r2SCAN+rVV10 run on rhombohedral Sn2AsTe (space group R-3m), (0001) face finished: surface energy = 0.41 J/m²